r²SCAN predicts that cupric metaphosphate [C2/c] (for T = 300 K) has a median free path (heat carriers) of 3.5 nm and a median lifetime (heat carriers) of 2.1 ps. r²SCAN gives La2Ag3 [Cmcm] a plasma frequency of 2.78 eV, a rms Fermi velocity of 3.08 ×10⁵ m/s, a resistivity times mean free path of 21.8 ×10⁻¹⁶ Ω m², a lowest plasma frequency of 1.78 eV, a highest plasma frequency of 3.53 eV and a resistivity times mean free path along best axis of 13.9 ×10⁻¹⁶ Ω m². r²SCAN predicts that Ba(PF6)F [P-1] has a hole Frohlich coupling of 27.7. r²SCAN + SOC gives V3Cr2Ga2 [C2/m] an orbital moments (spins along [1 0 0.07], Cr) of -0.012 μB and an orbital moments (spins along b, Cr) of -0.012 μB. r²SCAN + SOC gives La2Co2GaC [Immm] an orbital moments (spins along b, La) of -0.006 μB and an orbital moments (spins along c, Co) of 0.039 μB. r²SCAN + SOC predicts that In2VCl2F2 [C2/m] has a magnetic anisotropy constant of 0.0089 MJ/m³ and a magnetic anisotropy energy of 0.0083 meV per magnetic atom. r²SCAN+rVV10 with HSE06 band edges predicts that K_Ba in Ba2GaGeN [P2_1/m] (crystallographic site 2e at (0.19, 0.25, 0.38), synthesis conditions most favoring the defect) has a formation energy with Fermi level in mid gap of 0.74 eV. r²SCAN + SOC predicts that holes in W2MoS6 [P3m1] (remark: The undoped crystal's own electrons and holes change the coefficient by 10 μV/K or more up to 10¹⁸ per cm³ at 900 K, and the second set's often at heavier doping and lower temperature too. Those values hang on the gap, and on giving electrons and holes the same relaxation time. r2SCAN usually makes a gap too narrow. HSE06 gives these bands a gap of 1.35 eV) has a highest power factor over relaxation time (300 K) of 4.8 ×10¹⁰ W/(m K² s), a highest power factor over relaxation time (600 K) of 13 ×10¹⁰ W/(m K² s) and a highest power factor over relaxation time (900 K) of 23 ×10¹⁰ W/(m K² s). r²SCAN gives Au-197 Mossbauer data on CaAuAl4 [Cmcm] a quadrupole splitting (Au) of 0.52 mm/s, a field gradient Vzz (Au) of 4.38 ×10²¹ V/m² and a field gradient's asymmetry (Au) of 0.91. r²SCAN with HSE06 band edges predicts that C on Zr's site in monoclinic ZrO2 [P21/c] (in the growth that favours it most) (remark: further charges may be stable) has a formation energy with Fermi level at valence band top (charge -2) of 10.57 eV, a formation energy with Fermi level at valence band top (charge -3) of 15.23 eV and a formation energy with Fermi level at valence band top (charge -4) of 20.80 eV. r²SCAN+rVV10 predicts that P63/mmc NiSb(0001) on Pnma CaH2(001) (remark: this method failed a lab check: work of separation) has a work of separation of 1.14 J/m². r²SCAN+rVV10 with HSE06 band edges predicts that R-3m Bi2Te2S(0001) on P42/nmc HfO2(101) (remark: this method missed its lab check) has a conduction offset (film less substrate) of -3.31 eV.